DFT results

| Formula | Case | Theory | Remark | Piezoelectric coefficient e33 [C/m2] | Piezoelectric coefficient e31 [C/m2] | Piezoelectric coefficient e15 [C/m2] | Thin-film piezoelectric stress constant e31,f (clamped) [C/m2] |
|---|---|---|---|---|---|---|---|
| Zn-Ge co-doped wurtzite GaN with 8.33% Zn and 8.33% Ge on the cation sites | zero pressure, one Ga40Zn4Ge4N48 SQS, single-domain state | r2SCAN+rVV10 | not checked against measurements | 0.76 | -0.44 | -0.30 | -0.63 |